Simulation summary

- the reaction cyclo[C(CHCH3)CHCHCHCH]* + O* → cyclo[C(CHCH2)CHCHCHCH]* + OH* on Ir(211): optB88-vdW//rev-vdW-DF2 (remark: not checked against measurements) reaction energy relative to isolated adsorbed species, without coadsorbate interactions -0.20 eV
- CH2C(C)CCHCHC* dissociation into CCHCHC* and CH2CC* on Ru(0001): RPBE//rev-vdW-DF2 (remark: not checked against measurements) reaction energy relative to isolated adsorbed species, without coadsorbate interactions -0.40 eV
- reaction cyclo[C(CCH)CCHCHCHCH]* → cyclo[C(C)CCHCHCHCH]* + CH* on Mo(110) precovered with 10.7 O per nm², slab cell with a surface area of 1.12 nm²: rev-vdW-DF2 (remark: not checked against measurements; the layer rearranges into a higher form than its reference, and a lower one may exist; the layer has a lower arrangement that the search missed) reaction energy relative to isolated adsorbed species, without coadsorbate interactions -0.16 eV
- the reaction CO* → C* + O* on W(110): rev-vdW-DF2 (remark: not checked against measurements) reaction energy relative to isolated adsorbed species, without coadsorbate interactions -1.85 eV
- SiO2(101) (α-cristobalite, 4.9 single SiOH/nm²), reaction OH* + BuSH → SBu* + H2O (BuSH = butanethiol), in-plane cell area 1.63 nm²: optB88-vdW//r2SCAN+rVV10 (remark: not checked against measurements; the gaseous product is hardly bound there) energy change of reaction from isolated reactants to adsorbed products 0.33 eV
- Si(100)-(2×1):F with one F on each dimer atom, etch step F(g) → F (on its neighbour Si), with the surface's Si-Si parted (the first reaction of F• near the Ge-Si back bond of (*Si)2GeF2; once the site has reacted with 1 F2; Ge in place of the reacting Si atom), 1.18 nm² slab cell: r2SCAN+rVV10 (remark: not checked against measurements) energy of the product relative to the separated reactants -3.23 eV
- decomposition of adsorbed Ru(CH2C(CH)CH2) to an adsorbed Ru atom and adsorbed CH2C(CH)CH2 on the Al-terminated (100) surface of RuAl: RPBE//rev-vdW-DF2 (remark: this method puts whole depositions too far uphill) reaction energy relative to isolated adsorbed species, without coadsorbate interactions -0.03 eV
- the reaction TaH3Cp2* → TaH3(Cp)* + (Cp)* on Si-terminated TaSi2(10-12): rev-vdW-DF2 (remark: this method puts whole depositions too far uphill; the surface itself rearranges) reaction energy relative to isolated adsorbed species, without coadsorbate interactions -1.11 eV
- the reaction Mo((CH3)3CN)2(HN(CH3)2)N* → Mo((CH3)3CN)2N* + HN(CH3)2* on Mo/N-terminated β-Mo2N(001): optB88-vdW//rev-vdW-DF2 (remark: this method puts whole depositions too far uphill; the program warned about an electronic state) reaction energy relative to isolated adsorbed species, without coadsorbate interactions -0.72 eV
- scission of CH3* into CH2* and H* on the (011) face of IrSi terminated by Si (axes b < a < c): rev-vdW-DF2 (remark: not checked against measurements) reaction energy relative to isolated adsorbed species, without coadsorbate interactions 0.60 eV
- dissociation of adsorbed AlCl₃ into adsorbed AlCl₂ and Cl on Rh(211): RPBE//rev-vdW-DF2 (remark: this method puts whole depositions too far uphill) reaction energy relative to isolated adsorbed species, without coadsorbate interactions -0.45 eV
- CH3NH* → CH3* + NH* on Al-terminated γ-TiAl(110): optB88-vdW//rev-vdW-DF2 (remark: not checked against measurements) reaction energy relative to isolated adsorbed species, without coadsorbate interactions -0.50 eV